Computed values

According to HSE06 hybrid DFT, Au4AgIn intermetallic (space group C2/m) (+0.8% uniaxial strain parallel to [001]) (remark: without LO-TO splitting) has a highest zone-center phonon of 146 cm⁻¹.
According to revTPSS, Ca2AuO2Cl (space group R-3m) has a theoretical smallest direct gap of 2.985 eV.
According to HSE06 hybrid DFT, TaRh2Al intermetallic (space group P4/mmm) has an elastic constant C13 of 167.2 GPa, an elastic constant C33 of 392.2 GPa, an elastic constant C44 of 131.9 GPa, a Poisson's ratio (Hill average) of 0.289, a longitudinal speed of sound in a polycrystal of 5.784 km/s and a transverse speed of sound in a polycrystal of 3.150 km/s.
According to r2SCAN+rVV10, Rb4HClBr2 (space group P2/m) has a volume of 35.9 Å³ per atom.